Calculated properties

With r2SCAN, we obtain for NbCo₄Al₃ (space group I4/mmm) (-2% biaxial strain in the (001) plane) a strain perpendicular to the (001) plane of 3.439 %. Calculations on Nb2Si3C5 (space group I-4m2) (-2.4% biaxial strain in the (001) plane) with r2SCAN yield a strain perpendicular to the (001) plane of 2.024 %. With r2SCAN, we obtain for Nb₅Te₄ (space group I4/m) (-0.5% biaxial strain in the (001) plane) a strain perpendicular to the (001) plane of 0.491 %. Calculations on UCoGa₅ (space group P4/mmm) (+0.5% biaxial strain in the (001) plane) with r2SCAN yield a strain perpendicular to the (001) plane of -0.344 %. With r2SCAN, we obtain for BaAuSn3 (space group I4mm) (-2% biaxial strain in the (001) plane) a strain perpendicular to the (001) plane of 2.042 %. With r2SCAN, we obtain for Ir₅Ni₃ (space group I-4m2) (-0.8% biaxial strain in the (001) plane) a strain perpendicular to the (001) plane of 0.840 %. With r2SCAN, we obtain for Co₂IrNi₃Ga₂ (space group P-4m2) (+1.5% biaxial strain in the (001) plane) a strain perpendicular to the (001) plane of -2.038 %. Calculations on Ag₆GeSO₈ (space group I4₁/amd) (-1% biaxial strain in the (001) plane) with r2SCAN yield a strain perpendicular to the (001) plane of 1.314 %. With PBEsol, we obtain for scheelite-type potassium pertechnetate (+1.6% biaxial strain in the (001) plane) a strain perpendicular to the (001) plane of -1.421 %. Calculations on MgMnSe2 (space group P-4m2) (+1% biaxial strain in the (001) plane) with PBEsol yield a strain perpendicular to the (001) plane of -1.534 %. With r2SCAN, we obtain for Sc₂TiNbGe₂ (space group P-4m2) (+1.5% biaxial strain in the (001) plane) a strain perpendicular to the (001) plane of -0.821 %. Calculations on RhPt₅ (space group P4/mmm) (+4.5% biaxial strain in the (001) plane) with r2SCAN yield a strain perpendicular to the (001) plane of -6.267 %. Calculations on FePt₂Ni (space group P4/mmm) (-0.75% biaxial strain in the (001) plane) with r2SCAN yield a strain perpendicular to the (001) plane of 0.876 %. With HSE06, we obtain for Cu₂CdO₄ (space group I4₁/a) (-1.5% biaxial strain in the (001) plane) a strain perpendicular to the (001) plane of 1.058 %. With PBEsol, we obtain for CoAg6Al (space group P4/mmm) (+2.25% biaxial strain in the (001) plane) a strain perpendicular to the (001) plane of -3.268 %. With r2SCAN, we obtain for Cu₂MnGeS₄ (space group I-42m) (+1% biaxial strain in the (001) plane) a strain perpendicular to the (001) plane of -1.293 %. Calculations on triiron boride (Fe₃B) (space group I-42m) (-1.5% biaxial strain in the (001) plane) with PBEsol yield a strain perpendicular to the (001) plane of 1.029 %. Calculations on chalcopyrite cadmium germanium phosphide (+4.5% biaxial strain in the (001) plane) with HSE06 yield a strain perpendicular to the (001) plane of -5.415 %. With PBEsol, we obtain for Ir₁₂Co₂Ni (space group I4/m) (-0.8% biaxial strain in the (001) plane) a strain perpendicular to the (001) plane of 0.752 %. Calculations on ScCr2Ge2 (space group I4/mmm) (-1.5% biaxial strain in the (001) plane) with r2SCAN yield a strain perpendicular to the (001) plane of 0.917 %. With r2SCAN, we obtain for ZrRh6Al (space group P4/mmm) (-1% biaxial strain in the (001) plane) a strain perpendicular to the (001) plane of 1.198 %. Calculations on β-tin selenide (+1.5% biaxial strain in the (001) plane) with r2SCAN+rVV10 yield a strain perpendicular to the (001) plane of -0.873 %. Calculations on La₄Ni₆Au₂SiGe₇ (space group I-42m) (+2% biaxial strain in the (001) plane) with r2SCAN yield a strain perpendicular to the (001) plane of -1.948 %. Calculations on CsK2RhO2 (space group I4/mmm) (+1% biaxial strain in the (001) plane) with HSE06 yield a strain perpendicular to the (001) plane of -0.781 %. With r2SCAN, we obtain for Ge₉Sn (space group I-4) (+1.6% biaxial strain in the (001) plane) a strain perpendicular to the (001) plane of -1.156 %. With r2SCAN, we obtain for LiNbPt₂ (space group P4/mmm) (-1% biaxial strain in the (001) plane) a strain perpendicular to the (001) plane of 1.360 %. Calculations on PdNiSn₂ (space group P4mm) (+1.5% biaxial strain in the (001) plane) with r2SCAN yield a strain perpendicular to the (001) plane of -0.795 %. Calculations on ScMnPt₂ (space group P4/mmm) (-1.2% biaxial strain in the (001) plane) with PBEsol yield a strain perpendicular to the (001) plane of 1.153 %. With PBEsol, we obtain for Co₅Ir (space group P4/mmm) (-1.5% biaxial strain in the (001) plane) a strain perpendicular to the (001) plane of 2.062 %. Calculations on Ru₂Ir₉Co (space group P4/mmm) (-2.4% biaxial strain in the (001) plane) with PBEsol yield a strain perpendicular to the (001) plane of 1.970 %. With HSE06, we obtain for Ti₂Pt₂InSb (space group I-42d) (+2.4% biaxial strain in the (001) plane) a strain perpendicular to the (001) plane of -2.410 %. With HSE06, we obtain for Mg₂CdZnTe₄ (space group I-42m) (+2% biaxial strain in the (001) plane) a strain perpendicular to the (001) plane of -2.605 %.